With HISS, we obtain for O interstitial in an amorphous In-Ga mixed oxide (In:Ga = 1:1 by moles of metal) (at a site where it rests at charge 0 as a peroxide ion, with O bonded to In at 2.19 Å, In at 2.24 Å, Ga at 2.33 Å, and O bonded to Ga at 1.87 Å, In at 2.36 Å) (remark: a learned potential made the glass; not checked against measurements, and a related check on crystals missed; a single hole may be bound too weakly; one site in one model) an effective correlation energy U of 0.08 eV.
Calculations on the tin–cesium neutral-atom pair in isolation (lowest electronic state found, relative to the separated-atom limit) with scalar-relativistic PBE0 (remark: not checked against measurements) yield an interaction energy (1.4 Å apart) of 68.64 eV, an interaction energy (1.5 Å apart) of 48.58 eV, an interaction energy (1.6 Å apart) of 34.44 eV, an interaction energy (1.8 Å apart) of 17.20 eV, an interaction energy (2 Å apart) of 8.410 eV and an interaction energy (2.2 Å apart) of 3.924 eV.
Calculations on the reaction Rh(C2H4)2Cp(g) + 5/4 (CH3)3CNH2(g) → Rh(s) + 51/8 C2H4(g) + 5/4 HCN(g) with rev-vdW-DF2 (remark: this method missed its lab check, putting depositions too far uphill) yield an electronic reaction energy of 5.38 eV, a reaction free energy with each gas at 1 bar (200 °C) of 0.69 eV, a reaction free energy with each gas at 1 bar (300 °C) of -0.18 eV and a reaction free energy with each gas at 1 bar (400 °C) of -1.04 eV.
With r2SCAN-D4//PBE0-D3(BJ), we obtain for the gas-phase reaction IrCp(CO)(NCMe) → IrCp(NCMe) + CO (NCMe: acetonitrile) (remark: not checked against measurements) a bond dissociation enthalpy at 298 K of 285.3 kJ/mol.
Calculations on an O atom (bonded to 2 In and 1 Ga; to 2 In, 1 Ga and 1 Zn without the defect; 3.26 Å from the defect) at interstitial H (charge -1; as a hydroxyl; nearest metals Zn at 2.3 Å, Ga at 2.3 Å, In at 2.6 Å, In at 2.8 Å and In at 2.8 Å) in a-InGaZnO₄ (low density, 4.75 g/cc) with HSE06 on r2SCAN geometries (remark: such values missed their lab check; a learned potential made the glass; it may ionize in a larger cell; metals trap two of the electrons, and in HSE06 such forms are almost never as stable as charge +1; includes a lasting rearrangement of the glass; the sign means little, as η is near 1) yield a quadrupole coupling C_Q of ¹⁷O of -4.75 MHz.
With a mean-field microkinetic model on optB88-vdW//rev-vdW-DF2 (worse than guessing on published processes), we obtain for thermal ALD of Ru on Ru(0001) from Ru(C6H6)(chd), then N2H4 (doses: 10 Pa for 2 s then 100 Pa for 10 s, with 5 s purges, chd: 1,3-cyclohexadiene) (remark: this model missed its lab check; the model has no sink for the precursor's carbon, so any that stays limits growth; self-limited growth; growth that counts as self-limited may still rise with the dose) a net Ru growth per cycle (400 °C) of 2.2 atoms/nm².
Calculations on the gas-phase ion-pair formation e⁻ + AsCl2(OEt) → AsCl(OEt)⁺ + Cl⁻ + e⁻ with B2GP-PLYP-D3(BJ)//ωB97X-D3(BJ) (remark: not checked against measurements) yield a thermochemical threshold energy at 0 K of 7.40 eV.
Calculations on one H2 molecule in amorphous Al3O3N (at one cell's bottleneck, in a ring of 4 Al and 4 O atoms, centred 1.89 Å from the nearest atom of the undisturbed glass, closest contact H to O 1.96 Å) with PBE0-D3(BJ) on r2SCAN+rVV10 geometries (remark: not checked against measurements; a learned potential made the glass; bonds of the glass change; for the intact gas, which may also react with the glass) yield a barrier to permeation (highest point of the easiest path through the glass, relative to the free gas) of 2.24 eV and a barrier to diffusion (highest point of the easiest path through the glass, relative to the lowest site) of 1.99 eV.
Calculations on the reaction SiClF2* → SiClF* + F* on Si-terminated C49-TiSi2(021) (axes a < c < b) with harmonic transition-state theory on optB88-vdW//rev-vdW-DF2 (remark: the same calculation in rev-vdW-DF2 missed its lab check on barriers) yield a log10 of the forward rate constant in s⁻¹ (200 °C) of 5.4, a log10 of the forward rate constant in s⁻¹ (300 °C) of 6.7, a log10 of the forward rate constant in s⁻¹ (400 °C) of 7.5 and a log10 of the backward rate constant in s⁻¹ (300 °C, per site at unit coverages) of 7.6.
With r2SCAN+rVV10, we obtain for an α-In2Se3-type monolayer of In2Se3 (at -2% biaxial strain, uniform polarization reversal at fixed lattice) (remark: not checked against measurements) a switching barrier of 21.20 meV per 5-atom cell.
With DFT (PBEsol), we obtain for monoclinic (P21/c) Hf0.5Zr0.5O2 with Al on 6.25% of the cation sites and Ta on 6.25% of the cation sites (clamped to the polar phase's (001) plane at +2% biaxial strain, in its own lowest orientation, one quasi-random Hf14Zr14Al2Ta2O64 cell) (remark: not checked against measurements) a mean static permittivity (at fixed strain) of 19.8, a static permittivity normal to the film (at fixed strain, with its long axis in the film's plane and its twofold axis in the film's plane) of 22.3, a mean optical permittivity of 5.10, a lowest principal static permittivity (at fixed strain) of 16.7, a middle principal static permittivity (at fixed strain) of 20.2 and a highest principal static permittivity (at fixed strain) of 22.4.
With rev-vdW-DF2, we obtain for C2H4 adsorbed on Al-terminated RuAl(100) (remark: this method missed its lab check) an adsorption energy (negative if bound) of -0.94 eV and a formation energy (against CH4(g) and H2(g)) of 1.42 eV.
Calculations on the reaction Ru(tmm)(CO)3 → C7H5O3Ru* + H* (by C-H scission; Ru(tmm)(CO)3 = tricarbonyl(trimethylenemethane)ruthenium) at a full inhibitor layer of acetic acid (bound by AcOH + OH* → C2H3O2* + H2O; 5.7 per nm²) on native cobalt oxide, modelled as wurtzite CoO(0001) with 5.7 bridging OH/nm² (at a gas pressure of 10 Pa, in a 1.40 nm² simulation cell) with transition-state theory on HSE06-D3(BJ)//r2SCAN+rVV10 (remark: not checked against measurements; from a constrained structure, not a true saddle; the final products' energy is unknown; with estimated vibrations) yield a log10 of the net rate per site in s⁻¹, ignoring competing reactions (150 °C) of -38.3, a log10 of the net rate per site in s⁻¹, ignoring competing reactions (250 °C) of -31.1 and a log10 of the net rate per site in s⁻¹, ignoring competing reactions (350 °C) of -26.2.
Calculations on the gas-phase dissociative electron attachment e⁻ + AsH2(OtBu) → AsH2⁻ + OtBu with r2SCAN-D4//ωB97X-D3(BJ) (remark: not checked against measurements) yield a thermochemical threshold energy at 0 K of 1.42 eV.
Calculations on substitutional La on the Al site at the 180° domain wall lying in the (101̄0) plane of wurtzite AlN (zigzag IDB*, defect charge 0 e, 1 defect/93 Å² of domain wall) with PBEsol on r2SCAN+rVV10 geometries (remark: not checked against measurements) yield a size of its energy difference between the two domains of 0.000 eV.
With r2SCAN with HSE06 band edges, we obtain for As-site O in GaAs (gallium monoarsenide) (remark: this method missed its lab check) a highest stable charge of 1 e and a lowest stable charge of -1 e.
With LDA on r2SCAN geometries, we obtain for slip by 1/3[11-20] on (0001) in MoP (P-6m2) (remark: not checked against measurements) a unstable stacking fault energy (also relaxed sideways) of 2285 mJ/m².
With r2SCAN+rVV10 + spin-orbit coupling, we obtain for Mo-substitutional Pd in freestanding ML 2H-MoTe₂ (remark: such values missed their lab check) a transition level above valence band (0/-1) of 0.75 eV, a transition level below conduction band (0/-1) of 0.29 eV, a transition level relative to the vacuum level (0/-1) of -4.20 eV, a transition level above valence band (-1/-2) of 1.45 eV, a transition level below conduction band (-1/-2) of -0.42 eV and a transition level relative to the vacuum level (-1/-2) of -3.49 eV.
With G0W0 from r2SCAN + r2SCAN+rVV10 relaxation energies, we obtain for Au on W's site in 2H-WS2 (P63/mmc) (remark: spin-orbit coupling matters here, and is left out; less sure for a partly filled d or f shell; a charge may not be stable; a lower state may be missing; not converged with the cell's size; not checked against measurements) a transition level above valence band (-1/-2) of 1.42 eV.
With hybrid DFT (HSE06), we obtain for Zr-site As in monoclinic zirconium(IV) oxide (charge -2, spin 1/2, about C1 symmetry, nucleus: O with 3 Zr at 2.05 to 2.16 Å, 2.91 Å from the atom with the most spin) (remark: this charge is never the stable one) an isotropic ¹⁷O hyperfine coupling a of -11.5 MHz, an axial ¹⁷O hyperfine coupling b (A∥ = a + 2b) of -1.15 MHz, a quadrupole coupling eQVzz/h of ¹⁷O of -0.85 MHz, a field-gradient asymmetry η of 0.81, a net spin on the atom (in its Voronoi cell) of 0.014 electrons and a net s spin on the atom (in its PAW sphere) of 0.001 electrons.
With a collision-limit estimate on r2SCAN-D4//PBE0-D3(BJ), we obtain for the gas-phase reaction Se(nPr)2 → Se(nPr) + nPr (remark: not checked against measurements) a log10 of an upper bound on the high-pressure rate constant in s⁻¹ (200 °C) of -6.7, a log10 of an upper bound on the high-pressure rate constant in s⁻¹ (300 °C) of -1.9 and a log10 of an upper bound on the high-pressure rate constant in s⁻¹ (400 °C) of 1.5.
Calculations on a pair made of N-site O and Ga-site Al in GaN (gallium mononitride) (charge +1, atom: O with 1 Al at 1.90 Å and 3 Ga at 2.06 to 2.08 Å, part of the defect) with PBEsol ΔSCF on r2SCAN geometries (remark: such values missed their lab check) yield a core-level O 1s binding-energy shift (relative to O on N's site at charge +1) of 0.11 eV.
Calculations on the gas-phase oxidative addition Co(CO)2(NO) + H2O → CoH(OH)(CO)2(NO) with transition-state theory with Eckart tunneling on PBE0-D3(BJ)//ωB97X-D3(BJ) (remark: the same calculation in ωB97M-V missed its lab check on rates; spin-contaminated; may be far slower at low pressure) yield a log10 of the rate constant in cm³ molecule⁻¹ s⁻¹ (100 °C, high-pressure limit) of -33.9, a log10 of the rate constant in cm³ molecule⁻¹ s⁻¹ (200 °C, high-pressure limit) of -29.5, a log10 of the rate constant in cm³ molecule⁻¹ s⁻¹ (300 °C, high-pressure limit) of -26.6 and a log10 of the rate constant in cm³ molecule⁻¹ s⁻¹ (400 °C, high-pressure limit) of -24.5.
Calculations on an O atom (bonded to 3 Al at 1.75 to 1.83 Å; 3.3 Å into the amorphous Al2O3 from the electrode's outer plane) in a stack of amorphous Al₂O₃ capacitor with W(110) electrodes and 6.2 excess O atoms per nm² with PBEsol ΔSCF on r2SCAN geometries (remark: atoms' shifts narrowly missed their lab check; one small model of the interface; the stack has a lower, rebuilt form; the oxide's binding energies are probably too high) yield a core-level O 1s binding energy (from the Fermi level, calibrated to one measured line) of 532.09 eV.
With a collision-limit estimate on CCSD(T)//PBE0-D3(BJ), we obtain for the gas-phase reaction [GaI]2 → 2 GaI (remark: not checked against measurements) a log10 of an upper bound on the high-pressure rate constant in s⁻¹ (200 °C) of 8.8, a log10 of an upper bound on the high-pressure rate constant in s⁻¹ (300 °C) of 10.1 and a log10 of an upper bound on the high-pressure rate constant in s⁻¹ (400 °C) of 11.0.
With hybrid DFT (HSE06), we obtain for Mg on Si's site next to interstitial H in 4H-SiC (P63mc) (4H polytype, charge 0, spin 1/2, on the quasi-cubic site of Si, about C1 symmetry, nucleus: Mg with 1 H at 1.75 Å and 5 C at 2.00 to 2.60 Å, part of the defect, 2.07 Å from the atom with the most spin) (remark: the sign means little, as η is near 1) a quadrupole coupling eQVzz/h of ²⁵Mg of -22.6 MHz and a field-gradient asymmetry η of 1.
Calculations on the added Co atom (originally bonded to 3 Co) carrying 2 Cl and 1 TMEDA (TMEDA = tetramethylethylenediamine) on Co(0001) + adatom (simulation cell with a 1.31 nm² cross-section parallel to the surface) with r2SCAN+rVV10 (remark: a ligand lies nearer to the terrace than to the adatom; a state may be metastable) yield a Bader charge of the Co atom of 0.64 e, a total Bader charge of the ligands of -1.13 e, an outward displacement of the Co atom of 0.34 Å, a length of the Co atom's shortest bond to the surface of 2.40 Å and a number of the Co atom's remaining bonds to the surface of 3.
Calculations on the argon–bromine neutral-atom pair in isolation (lowest-energy state found, zero impact parameter, as a function of c.m. collision energy) with scalar-relativistic Hartree-Fock (remark: not checked against measurements) yield a distance of closest approach (at 1 eV) of 2.472 Å, a distance of closest approach (at 3 eV) of 2.121 Å, a distance of closest approach (at 10 eV) of 1.737 Å, a distance of closest approach (at 30 eV) of 1.379 Å, a distance of closest approach (at 100 eV) of 1.063 Å and a distance of closest approach (at 300 eV) of 0.783 Å.
With HSE06 on r2SCAN+rVV10 geometries, we obtain for polar orthorhombic (Pca21) HfO2 ((111) film at +3% biaxial strain, uniform polarization reversal with the polar and spacer layers swapping roles) a calculated band gap (at the transition state) of 6.75 eV.
With PBE0-D3(BJ)//ωB97X-D3(BJ), we obtain for the process RhOF₂(g) + e⁻ → RhF₂(g) + O⁺(g) + 2e⁻ (remark: not checked against measurements) a thermochemical threshold energy at 0 K of 16.85 eV.
With DFT (r2SCAN), we obtain for Pca2₁ Hf₀.₅Zr₀.₅O₂ with 3.12% Ba on cation sites, compensated by vacancies on 1.56% of O sites ((001) film, -1% biaxial strain, Zr₁₆Hf₁₅BaO₆₃ SQS cell, single domain, axis 1 = long axis, axis 3 ∥ P (fluorite reference)) (remark: not checked against measurements) an elastic constant C11 of 392 GPa, an elastic constant C22 of 370 GPa, an elastic constant C33 of 383 GPa, an elastic constant C23 of 128 GPa, an elastic constant C13 of 117 GPa and an elastic constant C12 of 156 GPa.
With PBE0-D3(BJ), we obtain for the gas-phase reaction [Sc(NEtMe)3]2 → 2 Sc(NEtMe)3 (remark: not checked against measurements) a dissociation enthalpy at 298 K of 246.7 kJ/mol and a reaction entropy at 298 K and 1 bar of 223 J/(mol K).